chalcopyrite-type BeSiP2
functional: r²SCAN
remark: signs depend on the cell's orientation
Pockels tensor component r63: -0.84 pm/V
Pockels tensor component r41: -0.79 pm/V

BaNb2F12 [P1]
functional: r²SCAN
remark: signs depend on the cell's orientation
Pockels tensor component r43: 0.66 pm/V
Pockels tensor component r21: 0.53 pm/V
Pockels tensor component r13: -0.48 pm/V
Pockels tensor component r23: 0.46 pm/V
Pockels tensor component r52: -0.41 pm/V
Pockels tensor component r33: 0.40 pm/V

half-Heusler SnPdTi
functional: r²SCAN
remark: signs depend on the cell's orientation
Pockels tensor component r41: -1.09 pm/V

TaCu2AgS4 [P-42m, tetragonal]
functional: r²SCAN
remark: signs depend on the cell's orientation
Pockels tensor component r63: 0.44 pm/V
Pockels tensor component r41: 0.24 pm/V

BeSiAsP [Cc]
functional: r²SCAN
remark: signs depend on the cell's orientation
Pockels tensor component r21: 0.13 pm/V
Pockels tensor component r31: 0.13 pm/V
Pockels tensor component r62: 0.13 pm/V
Pockels tensor component r33: -0.02 pm/V

ZnInF4 [P1]
functional: r²SCAN
remark: signs depend on the cell's orientation
Pockels tensor component r32: -0.56 pm/V
Pockels tensor component r12: 0.49 pm/V
Pockels tensor component r53: 0.47 pm/V
Pockels tensor component r43: 0.45 pm/V
Pockels tensor component r62: 0.39 pm/V
Pockels tensor component r52: 0.30 pm/V

ordered AgTe0.5S1.5 [Cc, monoclinic]
functional: r²SCAN
remark: signs depend on the cell's orientation
Pockels tensor component r42: 1.53 pm/V
Pockels tensor component r51: 1.43 pm/V
Pockels tensor component r13: 0.72 pm/V
Pockels tensor component r23: 0.65 pm/V

ordered Hf0.875Zr0.125O2 [I-4m2, tetragonal]
functional: r²SCAN
remark: signs depend on the cell's orientation
Pockels tensor component r51: 0.20 pm/V
Pockels tensor component r13: 0.17 pm/V

SmKP2S6 [P21, monoclinic]
functional: r²SCAN
remark: signs depend on the cell's orientation
Pockels tensor component r12: 1.17 pm/V
Pockels tensor component r22: 1.04 pm/V
Pockels tensor component r61: 0.78 pm/V
Pockels tensor component r41: -0.47 pm/V
Pockels tensor component r32: -0.46 pm/V
Pockels tensor component r43: -0.24 pm/V

Li4Ta3NbO12 [R3]
functional: r²SCAN
remark: signs depend on the cell's orientation
Pockels tensor component r33: -26.4 pm/V
Pockels tensor component r51: -13.0 pm/V
Pockels tensor component r13: -8.34 pm/V
Pockels tensor component r22: 3.24 pm/V
Pockels tensor component r11: 0.31 pm/V
Pockels tensor component r41: 0.02 pm/V

SnRb2O2 [P212121, orthorhombic]
functional: r²SCAN
remark: signs depend on the cell's orientation
Pockels tensor component r63: -0.64 pm/V
Pockels tensor component r41: 0.34 pm/V
Pockels tensor component r52: -0.04 pm/V

4H-aluminum nitride
functional: r²SCAN
remark: signs depend on the cell's orientation
Pockels tensor component r33: -1.74 pm/V
Pockels tensor component r13: 0.59 pm/V
Pockels tensor component r51: 0.48 pm/V